Calculated properties

We ran hybrid DFT (HSE06) on CoIn4Rh (Pmmm) ((1,1) superlattice) (remark: doubtful: it includes the strain energy of another functional's geometry) and found that its formation energy is -0.2 eV atom⁻¹.